First-principles data

Formula; Symmetry; Theory; Result
monoclinic Ta₂RhIrGe₂; Pm; r2SCAN meta-GGA; volume 17.6 Å3/atom
monoclinic K₂TiOS₂; C2/c; r2SCAN meta-GGA; formation energy -1.97 eV per atom
BaAu3GaAl; Cmcm; r2SCAN meta-GGA; "ωp 4.04 eV; vF,rms 6.16 ×10⁵ m/s; ρλ 19.9 ×10⁻¹⁶ Ω m²; lowest Drude plasma frequency 3.70 eV; maximum plasma frequency 4.31 eV; product of bulk resistivity and mean free path (ρ0λ) along the optimal axis 18.5 ×10⁻¹⁶ Ω m²"
rhombohedral CmZnPO; R-3m; r2SCAN meta-GGA; total magnetization 0.00 μB per formula unit
orthorhombic Ca₂(O₂)F₅; Cmmm; r2SCAN meta-GGA; "mean net atomic charge of Ca from Bader analysis 1.68 e; mean net atomic charge of O from Bader analysis 0.24 e; mean net atomic charge of F from Bader analysis -0.77 e"
trigonal KSrNpCl₆; P-31c; r2SCAN+U; magnetic moment 0.44 Bohr magnetons per atom
W3MoSe4S4; P-6m2; r2SCAN+rVV10; volume 19.3 Å3/atom
monoclinic RbTi₄O₈; Cm; r2SCAN+U; "conduction-band effective mass along b 1.4 mₑ; a-axis electron effective mass 31 mₑ"
NiFeTe3; P-6c2; r2SCAN with spin–orbit coupling; "anisotropy constant K 0.88 MJ/m³; magnetic anisotropy ΔE 0.61 meV per magnetic atom"
trigonal Ba₃Yb₂MoO₉; P-3m1; r2SCAN meta-GGA; "Mo 4d electron count per atom (filled states) 3.3; DOS-weighted average of E − E_VBM over occupied Mo 4d states -5.17 eV; O 2p electron count per atom (filled states) 5.0; DOS-weighted average of E − E_VBM over occupied O 2p states -2.67 eV"
monoclinic pentamagnesium digallide (Mg₅Ga₂); C2/c; r2SCAN meta-GGA; "hyperbolic bandwidth 0.00 eV; average interband ε₂ between 800 and 2500 nm 62"
hexagonal zirconium triiodide (ZrI₃); P6₃/mcm; r2SCAN+rVV10; "σ_abs/V for a small spherical nanoparticle in water at λ = 400–700 nm 2.1 μm²/μm³; σ_abs/V for a small spherical nanoparticle in water at λ = 700–1350 nm 9.7 μm²/μm³"
orthorhombic Ti₃Si; Cmcm; r2SCAN meta-GGA; "average Bader volume of Ti 13.0 Å^3; average Bader volume of Si 23.2 Å^3"
BiIn2S4; Imma; r2SCAN+rVV10; "electric field gradient Vzz at Bi -16.7 ×10²¹ V/m²; asymmetry parameter of the electric field gradient at Bi 0.13; modulus of the bismuth nuclear quadrupole coupling e²Qq/h 171 MHz; highest ν_NQR(Bi) 28.4 MHz"
Y6Co2Pt; Immm; r2SCAN meta-GGA; "Y 4d electron count per atom (filled states) 2.1; normalized first moment of the occupied Y 4d projected density of states about EF -1.59 eV; Co 3d electron count per atom (filled states) 7.9; normalized first moment of the occupied Co 3d projected density of states about EF -1.79 eV; Pt 5d electron count per atom (filled states) 9.0; normalized first moment of the occupied Pt 5d projected density of states about EF -3.44 eV"
CaYRhPt; P4mm; r2SCAN meta-GGA; "real permittivity ε′ at 633 nm -11; absorptive part ε2 of the complex permittivity for 633 nm light 12"